Calculated properties

Task: estimate the SevenNet-0 (machine-learned potential) result for Si2GeO6 (C2) (+2.25% biaxial strain in (001), no Poisson relaxation).
Answer: strain-induced change in total energy 3.164 meV per atom and ⟨σ_∥⟩ (tension positive) 1.597 GPa

Task: estimate the MACE-MPA-0 (machine-learned potential) result for BN (F-43m) (-1% equibiaxial strain in (001)).
Answer: strain-induced change in total energy 2.809 meV per atom and ⟨σ_∥⟩ (tension positive) -7.460 GPa

Task: estimate the PET-MAD-S 1.6 (machine-learned potential) result for RhRu (C2/m) (-1.6% equibiaxial strain in (100)).
Answer: strain-induced change in total energy 13.78 meV per atom and ⟨σ_∥⟩ (tension positive) -10.41 GPa

Q: What does PBE give for AlIn2As3 (P3m1) (uniaxial strain ∥ [11-20]: -3.6%, transverse dimensions constant)?
A: The strain-induced change in total energy is 11.18 meV per atom and the uniaxial stress (tension positive) is -3.745 GPa.

Q: What does r2SCAN give for α-CsCl (-0.75% equibiaxial strain in (111))?
A: The strain-induced change in total energy is 0.596 meV per atom and the ⟨σ_∥⟩ (tension positive) is -0.257 GPa.

Task: estimate the rigid-ion Morse (force field) result for anatase (TiO2) (-3% equibiaxial strain in (001)).
Answer: strain-induced change in total energy 20.49 meV per atom and ⟨σ_∥⟩ (tension positive) -9.471 GPa

Q: What does PET-OMat-S (machine-learned potential) give for NiFeB2 (Amm2) (+0.75% uniaxial deformation along [100])?
A: The strain-induced change in total energy is 0.381 meV per atom and the uniaxial stress (tension positive) is 2.053 GPa.

Task: estimate the PET-OMat-S+D3(BJ) (machine-learned potential) result for Sn3S5Se (P3m1) (-1.5% equibiaxial strain in (0001)).
Answer: strain-induced change in total energy 4.616 meV per atom and ⟨σ_∥⟩ (tension positive) -2.215 GPa

Q: What does PBEsol give for NbTaO5 (Pmn2_1) (-3% uniaxial deformation along [001])?
A: The strain-induced change in total energy is 8.880 meV per atom and the uniaxial stress (tension positive) is -6.639 GPa.

Task: estimate the PBE result for NaNbO3 (Amm2) (-2% uniaxial strain along [010]).
Answer: strain-induced change in total energy 3.075 meV per atom and uniaxial stress (tension positive) -3.800 GPa

Task: estimate the r2SCAN result for Y2O3 (P-42_1c) (+1.6% equibiaxial strain in (110)).
Answer: strain-induced change in total energy 3.169 meV per atom and ⟨σ_∥⟩ (tension positive) 1.979 GPa

Q: What does PET-MAD-S 1.6 (machine-learned potential) give for Mg4Se3Te (P3m1) (+1.6% uniaxial strain along [1-100], other dimensions held)?
A: The strain-induced change in total energy is 1.474 meV per atom and the uniaxial stress (tension positive) is 1.047 GPa.